Relaxed structures from a DFT study of La on Mg's site in MgZnO2 (Pmc21)

They can include metastable forms and reference structures, such as a clean host or a free molecule. Learned potentials proposed many of the starting structures, and made any amorphous part.

A periodic cell (LaMg15O32Zn16, charge +1), relaxed in r2SCAN:
64
Lattice="-6.5291 5.614 5.1527 -6.5291 5.614 -5.1527 -6.5291 -5.614 5.1527" pbc="T T T"
Mg -6.526 4.566 -2.439
O -8.206 3.718 -1.971
O -4.846 3.718 -1.971
O -9.823 6.511 -1.963
La -13.055 0.974 0.04
Mg -9.683 0.972 0.008
Mg -6.526 0.955 -0.011
Mg -3.369 0.973 0.008
Zn -8.186 3.724 0.001
Zn -4.867 3.723 0.002
Zn -11.347 3.847 -0.007
Mg -13.055 6.541 0.026
Mg -9.782 6.563 -0.01
Zn -11.388 9.259 0.004
O -6.526 4.701 0.456
O -8.1 1.872 0.622
O -4.952 1.871 0.621
O -13.055 4.646 0.591
O -9.741 4.737 0.639
O -11.408 7.41 0.606
O -11.175 2.011 0.692
O -13.053 10.051 0.736
Mg -6.526 4.596 2.412
Mg -9.787 -0.961 2.564
Mg -6.526 -0.954 2.595
Mg -3.267 -0.961 2.565
Zn -8.136 1.86 2.599
Zn -4.918 1.86 2.598
Mg -16.347 4.673 2.6
Mg -13.055 4.662 2.567
Mg -9.763 4.674 2.6
Zn -14.697 7.465 2.58
Zn -11.416 7.464 2.581
Zn -14.766 1.922 2.68
Zn -11.343 1.923 2.681
O -13.055 0.927 3.047
O -8.155 -1.882 3.163
O -4.897 -1.882 3.164
O -9.759 0.897 3.19
O -6.526 0.903 3.219
O -14.696 3.803 3.181
O -11.413 3.804 3.181
O -8.127 3.761 3.175
O -4.925 3.76 3.175
O -16.356 6.545 3.201
O -13.056 6.529 3.174
O -9.756 6.546 3.201
Zn -8.235 -1.765 5.144
Mg -9.8 0.95 5.143
Mg -13.055 0.981 5.09
Zn -8.19 3.647 5.156
Zn -14.683 3.806 5.156
Zn -11.424 3.807 5.156
O -14.691 1.901 5.644
O -11.42 1.902 5.644
O -16.353 4.715 5.746
O -9.755 4.715 5.746
O -8.405 -3.602 5.844
O -9.841 -0.877 5.792
O -8.173 1.797 5.758
O -13.054 4.716 5.781
Zn -14.736 1.897 7.609
Zn -11.376 1.897 7.61
O -13.056 0.898 8.042

A periodic cell (LaMg39O80Zn40, charge +1), relaxed in r2SCAN:
160
Lattice="13.0582 0 0 6.5291 5.614 -10.3053 6.5291 11.228 5.1527" pbc="T T T"
Mg 9.798 4.639 -7.734
Mg 13.058 4.648 -7.747
Mg 16.319 4.638 -7.734
Zn 11.45 7.481 -7.711
Zn 14.671 7.479 -7.711
Mg 9.808 10.285 -7.728
Mg 13.058 10.27 -7.734
Mg 16.305 10.285 -7.728
Mg 19.585 10.282 -7.72
Mg 6.529 4.536 -7.622
Zn 8.25 7.515 -7.62
Zn 17.867 7.511 -7.62
O 6.53 6.507 -7.266
O 9.83 6.499 -7.098
O 13.06 6.506 -7.112
O 16.288 6.496 -7.096
O 11.428 9.362 -7.142
O 14.687 9.361 -7.141
O 17.948 9.393 -7.131
O 21.222 9.395 -7.131
O 13.056 12.142 -7.123
O 16.316 12.153 -7.125
O 19.584 12.154 -7.134
O 22.853 12.152 -7.124
Zn 11.433 3.754 -5.188
Zn 14.691 3.754 -5.187
Mg 6.53 6.548 -5.226
Zn 11.43 9.342 -5.152
Zn 14.681 9.343 -5.151
Mg 13.057 12.146 -5.152
Mg 16.34 12.146 -5.155
Mg 22.832 12.145 -5.155
Mg 19.586 12.186 -5.159
Zn 14.741 14.859 -5.168
Zn 24.431 14.858 -5.168
Zn 17.951 14.964 -5.155
Zn 21.219 14.962 -5.154
Zn 4.871 3.718 -5.124
Zn 8.191 3.718 -5.124
Mg 9.815 6.546 -5.129
Mg 16.303 6.546 -5.127
Mg 13.059 6.551 -5.145
Zn 8.152 9.359 -5.137
Zn 17.956 9.357 -5.137
O 6.531 4.684 -4.601
O 8.153 7.449 -4.623
O 17.965 7.449 -4.621
O 11.435 7.462 -4.557
O 14.682 7.463 -4.557
O 9.794 10.28 -4.56
O 16.318 10.282 -4.56
O 19.584 10.313 -4.555
O 11.409 13.015 -4.561
O 14.705 13.017 -4.561
O 17.951 13.087 -4.575
O 21.221 13.085 -4.575
O 16.295 15.933 -4.561
O 19.586 15.92 -4.566
O 22.877 15.932 -4.561
O 9.809 4.678 -4.532
O 13.061 4.676 -4.544
O 16.312 4.678 -4.53
O 13.056 10.285 -4.541
O 13.057 15.648 -4.442
Zn 11.367 1.886 -2.682
Zn 14.753 1.885 -2.682
Zn 4.907 1.858 -2.579
Zn 8.159 1.857 -2.579
Mg 6.529 4.647 -2.611
Mg 9.795 4.649 -2.567
Mg 13.058 4.639 -2.577
Mg 16.322 4.65 -2.566
Zn 8.153 7.455 -2.621
Zn 11.435 7.474 -2.573
Zn 14.678 7.475 -2.573
Zn 17.964 7.455 -2.618
Mg 9.802 10.243 -2.595
Mg 16.313 10.245 -2.595
Mg 13.058 10.255 -2.571
Mg 19.587 10.261 -2.579
Zn 11.419 13.058 -2.577
Zn 14.695 13.059 -2.576
Zn 17.957 13.077 -2.583
Zn 21.218 13.077 -2.582
O 4.901 3.741 -1.997
O 8.158 3.74 -2
O 11.43 3.721 -1.974
O 14.687 3.721 -1.974
O 6.53 6.512 -1.998
O 9.79 6.525 -1.99
O 13.058 6.504 -1.963
O 16.324 6.526 -1.99
O 8.167 9.335 -2.04
O 17.948 9.335 -2.04
O 11.428 9.351 -1.983
O 14.688 9.352 -1.982
O 9.787 12.111 -1.997
O 13.057 12.129 -1.968
O 16.328 12.113 -1.998
O 19.587 12.133 -1.991
O 11.387 14.934 -1.958
O 14.729 14.936 -1.958
O 17.96 14.968 -2.016
O 21.215 14.967 -2.016
Zn 8.183 9.344 -0.06
Zn 17.933 9.343 -0.06
Mg 6.53 0.946 -0.011
Mg 3.384 0.961 -0.002
Mg 9.676 0.959 -0.002
La 13.059 0.965 0.043
Zn 4.917 3.755 -0.001
Zn 8.139 3.755 -0.004
Zn 11.354 3.85 0.004
Zn 14.76 3.849 0.002
Mg 6.53 6.576 -0.024
Mg 9.776 6.606 -0.017
Mg 13.059 6.567 0.007
Mg 16.339 6.606 -0.017
Zn 11.432 9.354 0.005
Zn 14.691 9.353 0.006
Mg 9.807 12.16 -0.038
Mg 13.06 12.167 0.003
Mg 16.314 12.161 -0.039
Mg 19.589 12.18 -0.017
O 19.587 10.28 0.488
O 17.937 13.091 0.518
O 21.242 13.09 0.518
O 4.955 1.882 0.605
O 8.105 1.882 0.604
O 6.529 4.718 0.603
O 13.057 4.668 0.601
O 3.314 4.752 0.605
O 9.742 4.752 0.605
O 8.148 7.489 0.584
O 11.424 7.468 0.585
O 14.693 7.468 0.587
O 17.968 7.488 0.583
O 9.789 10.301 0.596
O 13.06 10.299 0.608
O 16.331 10.303 0.597
O 11.424 13.062 0.593
O 14.696 13.062 0.592
O 1.883 2 0.688
O 11.176 2 0.688
Mg 6.528 10.19 2.427
Zn 4.897 7.467 2.567
Zn 8.155 7.471 2.568
Zn 11.416 7.485 2.575
Zn 14.693 7.485 2.578
Mg 9.784 10.267 2.566
Mg 13.058 10.257 2.577
Mg 16.332 10.266 2.567
O 19.589 12.115 2.899
O 8.143 9.372 3.162
O 11.414 9.37 3.163
O 14.701 9.37 3.164
O 17.973 9.37 3.161
O 9.782 12.141 3.189
O 13.061 12.13 3.175
O 16.339 12.139 3.19

A periodic cell (LaMg15O32Zn16, net moment 1 μB), relaxed in HSE06 with forces of up to 0.27 eV/Å left:
64
Lattice="-6.5291 5.614 5.1527 -6.5291 5.614 -5.1527 -6.5291 -5.614 5.1527" pbc="T T T"
Mg -6.526 4.567 -2.444
O -8.203 3.717 -1.973
O -4.849 3.717 -1.973
O -9.825 6.509 -1.963
Mg -9.682 0.971 0.007
Mg -6.526 0.956 -0.009
Mg -3.37 0.971 0.007
Zn -8.183 3.728 -0.002
Zn -4.869 3.729 -0.002
Zn -11.349 3.854 -0.005
Mg -13.055 6.546 0.027
Mg -9.782 6.565 -0.01
Zn -11.386 9.267 0
La -13.057 0.952 0.053
O -6.526 4.707 0.463
O -8.102 1.876 0.618
O -4.95 1.876 0.618
O -13.055 4.656 0.597
O -9.739 4.74 0.639
O -11.408 7.417 0.602
O -11.183 2.009 0.685
O -13.055 10.057 0.73
Mg -6.526 4.601 2.42
Mg -9.788 -0.961 2.564
Mg -6.526 -0.955 2.592
Mg -3.264 -0.961 2.564
Zn -8.131 1.858 2.597
Zn -4.921 1.858 2.597
Mg -16.347 4.674 2.6
Mg -13.055 4.661 2.573
Mg -9.763 4.674 2.6
Zn -14.696 7.46 2.579
Zn -11.415 7.46 2.579
Zn -14.769 1.918 2.678
Zn -11.342 1.918 2.678
O -13.055 0.924 3.045
O -8.156 -1.88 3.165
O -4.896 -1.88 3.166
O -9.757 0.896 3.189
O -6.526 0.898 3.219
O -14.699 3.8 3.181
O -11.411 3.8 3.181
O -8.127 3.758 3.169
O -4.925 3.758 3.169
O -16.351 6.542 3.2
O -13.055 6.526 3.176
O -9.759 6.542 3.2
Zn -8.232 -1.76 5.147
Mg -13.055 0.981 5.086
Mg -9.799 0.951 5.142
Zn -8.195 3.653 5.152
Zn -14.684 3.798 5.157
Zn -11.426 3.798 5.157
O -14.69 1.895 5.648
O -11.421 1.895 5.648
O -16.349 4.718 5.746
O -9.761 4.718 5.746
O -8.398 -3.604 5.837
O -9.842 -0.874 5.792
O -8.174 1.803 5.755
O -13.055 4.718 5.778
Zn -14.736 1.895 7.614
Zn -11.375 1.895 7.614
O -13.055 0.9 8.063

A periodic cell (LaMg15O32Zn16, net moment 1 μB), relaxed in DD-RSH-CAM with forces of up to 0.24 eV/Å left:
64
Lattice="-6.5291 5.614 5.1527 -6.5291 5.614 -5.1527 -6.5291 -5.614 5.1527" pbc="T T T"
Mg -6.526 4.569 -2.45
O -8.199 3.723 -1.975
O -4.853 3.723 -1.975
O -9.824 6.517 -1.956
Mg -6.526 0.949 -0.005
Mg -9.685 0.966 0.007
Mg -3.368 0.966 0.007
Zn -8.177 3.729 -0.001
Zn -4.875 3.729 -0.001
Zn -11.35 3.848 -0.003
Mg -13.055 6.536 0.021
Mg -9.783 6.552 -0.01
Zn -11.379 9.253 0.002
La -13.055 0.963 0.052
O -6.526 4.702 0.484
O -8.105 1.868 0.607
O -4.947 1.868 0.607
O -13.055 4.657 0.603
O -9.741 4.734 0.639
O -11.406 7.406 0.598
O -11.187 1.999 0.682
O -13.055 10.043 0.729
Mg -6.526 4.615 2.433
Mg -9.792 -0.948 2.568
Mg -6.526 -0.947 2.592
Mg -3.26 -0.948 2.568
Zn -8.132 1.857 2.59
Zn -4.92 1.857 2.59
Mg -16.348 4.685 2.597
Mg -13.055 4.671 2.576
Mg -9.763 4.685 2.597
Zn -14.695 7.46 2.58
Zn -11.416 7.46 2.579
Zn -14.771 1.926 2.68
Zn -11.339 1.925 2.68
O -13.055 0.923 3.048
O -8.161 -1.869 3.159
O -4.892 -1.869 3.159
O -9.758 0.903 3.197
O -6.526 0.903 3.218
O -14.701 3.808 3.179
O -11.409 3.808 3.179
O -8.13 3.761 3.167
O -4.922 3.761 3.167
O -16.352 6.547 3.202
O -13.055 6.531 3.183
O -9.758 6.547 3.202
Zn -8.23 -1.766 5.149
Mg -9.799 0.938 5.143
Mg -13.055 0.967 5.092
Zn -8.201 3.639 5.154
Zn -14.684 3.796 5.154
Zn -11.426 3.796 5.154
O -14.692 1.888 5.64
O -11.418 1.888 5.64
O -8.395 -3.614 5.835
O -9.84 -0.879 5.792
O -8.175 1.792 5.751
O -16.348 4.716 5.753
O -13.055 4.714 5.781
O -9.761 4.716 5.753
Zn -14.735 1.902 7.608
Zn -11.375 1.902 7.609
O -13.055 0.91 8.072

A periodic cell (LaMg15O32Zn16, charge +1), relaxed in HSE06:
64
Lattice="-6.5291 5.614 5.1527 -6.5291 5.614 -5.1527 -6.5291 -5.614 5.1527" pbc="T T T"
Mg -6.526 4.57 -2.441
O -8.204 3.721 -1.977
O -4.848 3.721 -1.977
O -9.825 6.511 -1.962
La -13.055 0.964 0.041
Mg -9.683 0.971 0.008
Mg -6.526 0.953 -0.007
Mg -3.369 0.97 0.008
Zn -8.182 3.726 -0.003
Zn -4.87 3.727 -0.003
Zn -11.349 3.85 -0.007
Mg -13.055 6.544 0.027
Mg -9.782 6.562 -0.011
Zn -11.386 9.261 0.002
O -6.526 4.707 0.465
O -8.102 1.871 0.618
O -4.95 1.871 0.618
O -13.055 4.654 0.595
O -9.739 4.738 0.641
O -11.407 7.41 0.605
O -11.185 2.004 0.684
O -13.056 10.056 0.733
Mg -6.526 4.602 2.419
Mg -9.787 -0.957 2.563
Mg -6.526 -0.952 2.596
Mg -3.265 -0.958 2.564
Zn -8.131 1.861 2.598
Zn -4.921 1.861 2.598
Mg -16.348 4.676 2.601
Mg -13.055 4.663 2.569
Mg -9.763 4.676 2.601
Zn -14.695 7.46 2.583
Zn -11.415 7.46 2.583
Zn -14.767 1.92 2.679
Zn -11.343 1.92 2.679
O -13.055 0.926 3.046
O -8.156 -1.876 3.162
O -4.896 -1.876 3.162
O -9.756 0.897 3.191
O -6.526 0.901 3.222
O -14.698 3.805 3.178
O -11.413 3.805 3.178
O -8.127 3.765 3.171
O -4.925 3.764 3.171
O -16.354 6.543 3.203
O -13.055 6.525 3.179
O -9.756 6.543 3.203
Zn -8.232 -1.764 5.146
Mg -9.799 0.947 5.142
Mg -13.055 0.979 5.088
Zn -8.197 3.647 5.154
Zn -14.684 3.799 5.155
Zn -11.427 3.799 5.155
O -14.69 1.893 5.646
O -11.419 1.893 5.645
O -16.35 4.717 5.747
O -9.762 4.716 5.747
O -8.397 -3.61 5.836
O -9.841 -0.876 5.793
O -8.174 1.796 5.758
O -13.055 4.715 5.782
Zn -14.735 1.897 7.614
Zn -11.375 1.897 7.613
O -13.055 0.9 8.06

A periodic cell (LaMg15O32Zn16, atomic moments summing to 0.4 μB), relaxed in HSE06 with forces of up to 0.30 eV/Å left:
64
Lattice="-6.5291 5.614 5.1527 -6.5291 5.614 -5.1527 -6.5291 -5.614 5.1527" pbc="T T T"
Mg -6.526 4.569 -2.444
O -8.204 3.72 -1.976
O -4.848 3.72 -1.976
O -9.826 6.506 -1.96
Mg -9.682 0.97 0.008
Mg -6.526 0.954 -0.008
Mg -3.37 0.969 0.008
Zn -8.183 3.73 -0.001
Zn -4.869 3.73 -0.001
Zn -11.349 3.856 -0.006
Mg -13.055 6.544 0.028
Mg -9.782 6.564 -0.01
Zn -11.386 9.266 -0.001
La -13.057 0.949 0.052
O -6.526 4.711 0.465
O -8.101 1.873 0.616
O -4.951 1.873 0.616
O -13.055 4.659 0.601
O -9.738 4.743 0.643
O -11.408 7.412 0.601
O -11.182 2.008 0.681
O -13.055 10.057 0.733
Mg -6.526 4.605 2.419
Mg -9.787 -0.96 2.563
Mg -6.526 -0.954 2.593
Mg -3.265 -0.96 2.563
Zn -8.131 1.858 2.598
Zn -4.922 1.857 2.598
Mg -16.348 4.675 2.601
Mg -13.055 4.663 2.573
Mg -9.762 4.675 2.601
Zn -14.697 7.458 2.58
Zn -11.414 7.458 2.581
Zn -14.769 1.917 2.679
Zn -11.341 1.917 2.679
O -13.055 0.922 3.045
O -8.155 -1.877 3.162
O -4.896 -1.877 3.162
O -9.756 0.892 3.192
O -6.526 0.896 3.223
O -14.699 3.804 3.178
O -11.412 3.804 3.178
O -8.127 3.762 3.166
O -4.925 3.762 3.166
O -16.353 6.54 3.205
O -13.055 6.524 3.18
O -9.758 6.539 3.205
Zn -8.232 -1.758 5.146
Mg -9.799 0.95 5.142
Mg -13.055 0.98 5.082
Zn -8.195 3.652 5.152
Zn -14.684 3.801 5.157
Zn -11.426 3.801 5.157
O -14.689 1.893 5.642
O -11.421 1.893 5.642
O -16.35 4.72 5.749
O -9.76 4.719 5.749
O -8.399 -3.606 5.834
O -9.842 -0.871 5.796
O -8.173 1.799 5.753
O -13.055 4.72 5.782
Zn -14.736 1.894 7.612
Zn -11.375 1.894 7.612
O -13.055 0.899 8.066

A periodic cell (LaMg15O32Zn16, charge +1), relaxed in DD-RSH-CAM with forces of up to 0.26 eV/Å left:
64
Lattice="-6.5291 5.614 5.1527 -6.5291 5.614 -5.1527 -6.5291 -5.614 5.1527" pbc="T T T"
Mg -6.529 4.571 -2.451
O -8.204 3.721 -1.972
O -4.85 3.728 -1.973
O -9.823 6.502 -1.957
Mg -6.527 0.945 -0.006
La -13.057 0.975 0.033
Mg -9.695 0.968 0.006
Mg -3.361 0.968 0.011
Zn -8.2 3.709 0.009
Zn -4.859 3.715 0.004
Zn -11.351 3.87 0.004
Mg -13.052 6.558 0.029
Mg -9.785 6.558 -0.01
Zn -11.379 9.285 -0.002
O -6.53 4.684 0.472
O -8.109 1.846 0.616
O -4.948 1.851 0.616
O -13.052 4.678 0.599
O -11.406 7.424 0.598
O -11.203 2 0.679
O -9.741 4.742 0.65
O -13.051 10.091 0.724
Mg -6.529 4.598 2.419
Mg -9.788 -0.954 2.562
Mg -6.525 -0.957 2.603
Mg -3.265 -0.96 2.562
Zn -8.124 1.835 2.599
Zn -4.921 1.843 2.6
Mg -16.346 4.677 2.602
Mg -13.056 4.673 2.566
Mg -9.767 4.675 2.607
Zn -14.69 7.464 2.578
Zn -11.408 7.474 2.583
Zn -14.765 1.917 2.679
Zn -11.351 1.911 2.681
O -13.059 0.92 3.058
O -8.161 -1.876 3.161
O -4.892 -1.879 3.165
O -9.758 0.892 3.197
O -6.524 0.888 3.231
O -14.691 3.807 3.178
O -11.422 3.802 3.175
O -8.131 3.756 3.165
O -4.923 3.759 3.163
O -16.352 6.542 3.201
O -13.05 6.526 3.183
O -9.756 6.541 3.206
Mg -9.798 0.945 5.142
Mg -13.059 0.952 5.099
Zn -11.446 3.805 5.148
Zn -8.226 -1.733 5.15
Zn -8.189 3.665 5.154
Zn -14.663 3.809 5.154
O -14.693 1.892 5.634
O -11.422 1.891 5.632
O -8.173 1.805 5.749
O -16.343 4.719 5.748
O -9.763 4.715 5.746
O -8.383 -3.605 5.829
O -9.843 -0.871 5.799
O -13.054 4.716 5.793
Zn -14.744 1.897 7.599
Zn -11.367 1.899 7.596
O -13.055 0.9 8.054

A periodic cell (LaMg15O32Zn16, atomic moments summing to 0.4 μB), relaxed in DD-RSH-CAM with forces of up to 0.25 eV/Å left:
64
Lattice="-6.5291 5.614 5.1527 -6.5291 5.614 -5.1527 -6.5291 -5.614 5.1527" pbc="T T T"
Mg -6.528 4.573 -2.45
O -8.204 3.722 -1.973
O -4.848 3.728 -1.974
O -9.828 6.499 -1.955
Mg -6.527 0.944 -0.009
La -13.057 0.963 0.034
Mg -9.69 0.964 0.006
Mg -3.366 0.963 0.01
Zn -8.195 3.719 0.009
Zn -4.86 3.723 0.005
Zn -11.352 3.872 0
Mg -13.053 6.551 0.03
Mg -9.786 6.558 -0.01
Zn -11.38 9.287 -0.007
O -6.528 4.696 0.472
O -8.105 1.853 0.614
O -4.95 1.856 0.615
O -13.055 4.676 0.604
O -11.408 7.424 0.596
O -11.194 2.004 0.677
O -9.741 4.744 0.653
O -13.053 10.084 0.729
Mg -6.527 4.597 2.418
Mg -9.787 -0.953 2.564
Mg -6.526 -0.958 2.599
Mg -3.265 -0.959 2.564
Zn -8.124 1.84 2.6
Zn -4.927 1.84 2.603
Mg -16.346 4.679 2.603
Mg -13.055 4.672 2.568
Mg -9.766 4.679 2.607
Zn -14.69 7.459 2.577
Zn -11.404 7.47 2.583
Zn -14.77 1.914 2.68
Zn -11.346 1.911 2.681
O -13.058 0.917 3.055
O -8.161 -1.875 3.16
O -4.893 -1.876 3.162
O -9.754 0.89 3.198
O -6.527 0.884 3.233
O -14.694 3.807 3.175
O -11.419 3.804 3.171
O -8.132 3.759 3.159
O -4.921 3.758 3.157
O -16.349 6.539 3.204
O -13.049 6.524 3.183
O -9.755 6.539 3.209
Zn -8.227 -1.739 5.15
Mg -9.796 0.945 5.142
Mg -13.057 0.96 5.091
Zn -11.441 3.806 5.149
Zn -8.195 3.67 5.15
Zn -14.672 3.807 5.155
O -14.693 1.887 5.634
O -11.42 1.888 5.633
O -8.171 1.806 5.746
O -8.391 -3.608 5.83
O -9.842 -0.868 5.803
O -16.347 4.721 5.753
O -13.056 4.718 5.793
O -9.763 4.717 5.753
Zn -14.742 1.895 7.604
Zn -11.365 1.897 7.602
O -13.053 0.892 8.055
